Q: What does rev-vdW-DF2 give for the elementary step Al(N(CH3)2)(CH3)2* → Al(CH3)2* + N(CH3)2* on Al-terminated D0_23 ZrAl3(110)?
A: The transition-state Al–N bond length for the bond being broken is 3.17 Å, the imaginary frequency of the transition state (magnitude, rigid slab) is 138 1/cm, the net QTAIM charge on the adsorbate in the transition state is -1.32 e and the ZPVE correction to the forward barrier height is -0.06 eV.

Q: What does rev-vdW-DF2 give for the reaction Al(N(CH3)2)3* → Al(N(CH3)2)2* + N(CH3)2* on Al/Ni-terminated NiAl(110) precovered with 4.3 N(CH3)2 per nm² (in-plane cell area 1.64 nm²) (remark: the barrier may be far too high, as the path may not begin at the reactant's lowest pose; the saddle has no imaginary mode on a rigid slab; the layer rearranges into a higher form than its reference, and a lower one may exist; the search may have missed a lower arrangement of the layer)?
A: The transition-state Al–N bond length for the bond being broken is 3.60 Å, the net QTAIM charge on the adsorbate in the transition state is -0.52 e and the ZPVE correction to the forward barrier height is 0.11 eV.

Q: What does rev-vdW-DF2 give for the reaction AlH3(N(CH3)3)* → AlH3* + N(CH3)3* on Al-terminated Ni2Al3(10-11) (remark: the barrier may be too low, as DFT didn't follow the whole path)?
A: The transition-state Al–N bond length for the bond being broken is 3.23 Å, the imaginary frequency of the transition state (magnitude, rigid slab) is 32 1/cm, the net QTAIM charge on the adsorbate in the transition state is -0.43 e and the ZPVE correction to the forward barrier height is -0.10 eV.